- clean Si(001)-2×1, with its top layer of Ge, reaction GeH4(g) → GeH3* + H* (dissociative adsorption) at the two atoms of one dimer (bare Ge and bare Ge), 2.36 nm² cell: transition-state theory on HSE06-D3(BJ)//r2SCAN+rVV10 (remark: r2SCAN+rVV10 missed its lab check on barriers) log10 of the rate of crossing the barrier in s⁻¹ (from the gas at 1 Torr, per free site, 400 °C) 1.2, log10 of the rate of crossing the barrier in s⁻¹ (from the gas at 1 Torr, per free site, 600 °C) 1.7, log10 of the rate of crossing the barrier in s⁻¹ (from the gas at 1 Torr, per free site, 800 °C) 2.0, log10 of the rate of crossing the barrier in s⁻¹ (from the gas at 1 Torr, per free site, 1000 °C) 2.3, log10 of the rate constant of crossing the barrier in s⁻¹ (from the adsorbed state, 400 °C) 7.2, log10 of the rate constant of crossing the barrier in s⁻¹ (from the adsorbed state, 600 °C) 8.3
- otherwise H-terminated Si(001)-(2×1), reaction SiH2Cl2(g) → SiH2Cl* + Cl* (dissociative adsorption) at the two atoms of one dimer (bare Si and bare Si), slab model with a 2.36 nm² lateral cell: transition-state theory on HSE06-D3(BJ)//r2SCAN+rVV10 (remark: r2SCAN+rVV10 missed its lab check on barriers) log10 of the rate of crossing the barrier in s⁻¹ (from the gas at 1 Torr, per free site, 400 °C) 4.5, log10 of the rate of crossing the barrier in s⁻¹ (from the gas at 1 Torr, per free site, 600 °C) 3.8, log10 of the rate of crossing the barrier in s⁻¹ (from the gas at 1 Torr, per free site, 800 °C) 3.4, log10 of the rate of crossing the barrier in s⁻¹ (from the gas at 1 Torr, per free site, 1000 °C) 3.2
- amorphous SiO2 with a surface OH concentration of 4.1 × 10¹⁴ cm⁻², etch step (*O)2SiF2 + Cl2(g) → (*O)SiClF2 + *OCl (Cl2 breaking the Si-O back bond; once the site has reacted with 1 HF), reacting Si: initial d(Si-F) = 1.57, 1.58 Å, d(Si-O) = 1.61, 1.61 Å, 1.61 Å bond broken, 1.45 nm² supercell: transition-state theory on HSE06-D3(BJ)//r2SCAN+rVV10 with a ωB97M-V cluster correction (remark: r2SCAN+rVV10 missed its lab check on barriers; a lower path may exist; one patch of a glass that a learned potential made; one site of one small amorphous model; the surface is metastable, as it has a lower form) log10 of the rate of crossing the barrier in s⁻¹ (from the gas at 1 Torr, per free site, 25 °C) -51.7, log10 of the rate of crossing the barrier in s⁻¹ (from the gas at 1 Torr, per free site, 250 °C) -28.7, log10 of the rate of crossing the barrier in s⁻¹ (from the gas at 1 Torr, per free site, 600 °C) -16.2, log10 of the rate constant of crossing the barrier in s⁻¹ (from the adsorbed state, 25 °C) -47.2, log10 of the rate constant of crossing the barrier in s⁻¹ (from the adsorbed state, 250 °C) -22.0, log10 of the rate constant of crossing the barrier in s⁻¹ (from the adsorbed state, 600 °C) -8.6
- Br-Ge(111) surface with each top Ge atom singly terminated, etch step (*Ge)3GeBr + HBr(g) → (*Ge)2GeBr2 + *GeH (HBr breaking the Ge-Ge back bond), simulation box with 1.25 nm² in-plane area: transition-state theory on HSE06-D3(BJ)//r2SCAN+rVV10 (remark: r2SCAN+rVV10 missed its lab check on barriers) log10 of the rate of crossing the barrier in s⁻¹ (from the gas at 1 Torr, per free site, 25 °C) -50.2, log10 of the rate of crossing the barrier in s⁻¹ (from the gas at 1 Torr, per free site, 250 °C) -27.6, log10 of the rate of crossing the barrier in s⁻¹ (from the gas at 1 Torr, per free site, 600 °C) -15.4, log10 of the rate constant of crossing the barrier in s⁻¹ (from the adsorbed state, 25 °C) -44.7, log10 of the rate constant of crossing the barrier in s⁻¹ (from the adsorbed state, 250 °C) -20.8